At the MACE-MPA-0 (machine-learned potential) level, Fe3CoPd3Ni5 [Pmm2] shows a lowest optical phonon frequency at Γ (imaginary shown as negative) of 92.74 cm⁻¹.
At the PBE+D3(BJ) level, β-GaSe shows a lowest optical phonon frequency at Γ (imaginary shown as negative) of 19.09 cm⁻¹.